Task: estimate the PBEsol result for Au₂ZnSiS₂Te₂ (#5).
Answer: heat of formation -0.20 eV/atom

Q: What does HSE06 give for W₂GaC (#160)?
A: The heat of formation is 0.10 eV/atom.

Q: What does MACE-MPA-0 (machine-learned potential) give for Mn₃Pb (#99) (remark: doubtful)?
A: The heat of formation is 0.39 eV/atom.

Task: estimate the vdW-DF3-opt1 result for NaLi2InF6 (R3) (remark: doubtful: it includes the strain energy of another functional's geometry).
Answer: heat of formation -2.86 eV/atom

Q: What does SCAN give for Mg₂Al₂O₅ (#194) (remark: doubtful: it includes the strain energy of another functional's geometry)?
A: The heat of formation is -3.14 eV/atom.

Q: What does PET-OMat-S (machine-learned potential) give for Co₅Ni₇ (#12)?
A: The heat of formation is -0.01 eV/atom.

Task: estimate the PET-OMat-S (machine-learned potential) result for VRu₄Ge₃ (#139).
Answer: heat of formation -0.25 eV/atom

Q: What does r2SCAN give for Sc₂Co₃Sn₂ (#160) (remark: doubtful: it includes the strain energy of another functional's geometry)?
A: The heat of formation is -0.37 eV/atom.

Q: What does vdW-DF-cx give for PdNi₂InSb (#156)?
A: The heat of formation is -0.14 eV/atom.

Task: estimate the r2SCAN+D4 result for Cd4STe3 (R3m) (remark: doubtful: it includes the strain energy of another functional's geometry).
Answer: heat of formation -0.57 eV/atom

Q: What does PBEsol give for Al₂SnO₅ (#58)?
A: The heat of formation is -2.43 eV/atom.

Task: estimate the LDA result for LiNbO3-type TiMnO₃ (remark: not the ground state; doubtful: it includes the strain energy of another functional's geometry).
Answer: heat of formation -2.51 eV/atom
When TiMnO3 (pyrophanite, R-3) is measured, the formation enthalpy is -1358.6 kJ/mol (298.15 K).

Task: estimate the r2SCAN result for Zn₅HgS₆ (#1).
Answer: heat of formation -0.67 eV/atom

Q: What does SevenNet-l3i5 (machine-learned potential) give for CoNi₂Ga (#123)?
A: The heat of formation is -0.23 eV/atom.

Q: What does HSE06 give for Ag2CdSnTeS2Se (Cm)?
A: The heat of formation is -0.39 eV/atom.

Q: What does PBEsol give for CaPb₂Se₃ (#139)?
A: The heat of formation is -1.03 eV/atom.

Task: estimate the GAM result for Rh₅Cu₃ (#65).
Answer: heat of formation 0.09 eV/atom

Task: estimate the r2SCAN result for In₂Ga₂Al₃P₇ (#160).
Answer: heat of formation -0.54 eV/atom

Task: estimate the HSE06 result for HfAgSiAs (P4/nmm) (remark: doubtful: it includes the strain energy of another functional's geometry).
Answer: heat of formation -0.50 eV/atom

Task: estimate the PBEsol result for TaNbO₅ (#26).
Answer: heat of formation -2.75 eV/atom

Q: What does MS-PBEl give for TaCoNi₂Al₄ (#123) (remark: doubtful: it includes the strain energy of another functional's geometry)?
A: The heat of formation is -0.44 eV/atom.

Task: estimate the PBEsol result for Hf₅TiC₄N₂ (#12).
Answer: heat of formation -1.36 eV/atom

Q: What does SevenNet-l3i5 (machine-learned potential) give for WRe₃P₆Sb₂ (#8) (remark: doubtful: it relaxed to a cell whose proportions differ from the given one's by over 8%)?
A: The heat of formation is -0.17 eV/atom.

Task: estimate the PBEsol result for PtAu₄In (#187).
Answer: heat of formation -0.01 eV/atom

Q: What does PBEsol give for PtAu₂Ag₄ (#65)?
A: The heat of formation is 0.02 eV/atom.

Q: What does MACE-MPA-0 (machine-learned potential) give for K₃MoS₄ (#217)?
A: The heat of formation is -0.98 eV/atom.

Q: What does r2SCAN give for Ru₃Zn (#44) (remark: doubtful: it includes the strain energy of another functional's geometry)?
A: The heat of formation is 0.12 eV/atom.

Task: estimate the PBEsol result for ZnPbHg6Se8 (Pm).
Answer: heat of formation -0.24 eV/atom

Task: estimate the r2SCAN result for BaZrGeO5 (C2/c).
Answer: heat of formation -3.00 eV/atom

Task: estimate the PET-OMat-S (machine-learned potential) result for Ga₈NAs₄Sb₃ (#160).
Answer: heat of formation -0.11 eV/atom

Task: estimate the HSE06 result for La₅PSb₄ (#139) (remark: doubtful: it includes the strain energy of another functional's geometry).
Answer: heat of formation -1.54 eV/atom

Q: What does TM give for Pt4Zn3Al (I4/mmm)?
A: The heat of formation is -0.69 eV/atom.